Calculated properties

[DFT (LDA)] PbMgSe₂ in #160: lowest optical phonon at the zone centre (negative if imaginary) = 16.48 cm⁻¹